Simulation summary

- PuCe$_{2}$Cs$_{2}$S$_{6}$ (space group C2/m, no. 12): HSE06 computed band gap E$_{g}$ 0.89 eV
- Zr4GeTe5 (space group C2/m): r²SCAN+rVV10 Zr 4d electron count per atom (filled states) 3.0, Zr 4d-band center vs. E$_{F}$ (occupied states) -2.74 eV, Ge 4s electron count per atom (filled states) 1.4, Ge 4s-band center vs. E$_{F}$ (occupied states) -9.10 eV, Ge 4p electron count per atom (filled states) 3.1, Ge 4p-band center vs. E$_{F}$ (occupied states) -2.86 eV
- SnS (space group P-1): r²SCAN+rVV10 45 component of the elastic stiffness tensor in Voigt notation -1.1 GPa, 46 component of the elastic stiffness tensor in Voigt notation 1.0 GPa, 56 component of the elastic stiffness tensor in Voigt notation 1.5 GPa
- Ir$_{6}$HfMg$_{5}$ (space group Cmmm, no. 65), 193Ir Mössbauer spectroscopy: r2SCAN average isomer shift relative to Ir metal 0.03 mm/s
- Ga$_{2}$CrV$_{5}$ (space group I4/mmm, no. 139): r2SCAN compression modulus 161 GPa
- TiTlKF$_{6}$ (space group P312, no. 149): r2SCAN distance to the convex hull 50 meV/atom, cohesive energy 4.65 eV/atom, ρ$_{calc}$ 3.91 g/cm^3, formation energy with SOC -3.194 eV/atom
- CdEu (space group Pm$\bar{3}$m, no. 221), 151Eu Mössbauer spectroscopy: r2SCAN δ$_{IS}$ (Eu, rel. to EuF$_{3}$) -7.4 mm/s, Mössbauer quadrupole coupling of europium -1.59 mm/s, electric field gradient V$_{zz}$ at Eu -1.26 ×10²¹ V/m², (V$_{xx}$ − V$_{yy}$)/V$_{zz}$ at the Eu site 0.00
- Ga$_{3}$Ni$_{4}$Mg$_{2}$ (space group Cmce, no. 64): r2SCAN real part ε$_{1}$ of the complex permittivity for 633 nm light -8.3, imaginary part of the dielectric function at 633 nm 14
- LaMgZn (space group Pmma): r2SCAN absorptive part of the interband relative permittivity at 3 eV 6.2, absorptive part of the interband relative permittivity at 5 eV 4.6
- Au$_{7}$Sb (space group C2/m, no. 12): r2SCAN reflectance at 450 nm 59 %, reflectance at 550 nm 67 %, reflectance at 633 nm 72 %, reflectance at 650 nm 72 %
- GaYbRbTe$_{3}$ (space group Cmcm, no. 63): r²SCAN+rVV10 magnitude of the spin contribution to the ytterbium magnetic moment in the presence of SOC 0.15 Bohr magnetons, total spin magnetic moment with spin-orbit coupling 0.16 μB per formula unit
- La6AlSb2 (space group P-62m): r²SCAN+rVV10 La–Al nearest-neighbor distance 3.15 Å, La–Sb nearest-neighbor distance 3.32 Å